Simulation summary

- amorphous InGaO_x (In/Ga = 1/5), Ga atom (bonded to 4 O; 3.39 Å from the defect) at an O vacancy holding two H (charge 0; as two H on metals; the missing O was bonded to 3 Ga; nearest metals Ga at 1.9 Å, Ga at 2.0 Å, Ga at 2.1 Å, Ga at 3.7 Å and Ga at 3.9 Å): r²SCAN (remark: not checked against measurements; a learned potential made the glass; with the core hole its sign may differ) initial-state chemical shift of the Ga 1s binding energy from its mean in the defect-free film -0.12 eV, initial-state chemical shift of the Ga 1s XPS binding energy from the same atom's defect-free value -0.01 eV
- amorphous GaZnO_x (Ga/Zn = 5/1), Ga atom (bonded to 4 O and 1 H; to 4 O without the defect; 1.79 Å from the defect) at an O vacancy holding one H (charge -1; as H on metal; the missing O was bonded to 2 Ga and 1 Zn; nearest metals Ga at 1.6 Å, Ga at 1.6 Å, Zn at 2.3 Å, Ga at 2.9 Å and Ga at 3.1 Å): r²SCAN (remark: not checked against measurements; a learned potential made the glass; metals trap two of the electrons; without the cell's charged background, about 0.2 eV higher per unit of positive charge; with the core hole its sign may differ) initial-state chemical shift of the Ga 1s binding energy from its mean in the defect-free film 0.08 eV, initial-state chemical shift of the Ga 1s XPS binding energy from the same atom's defect-free value -0.10 eV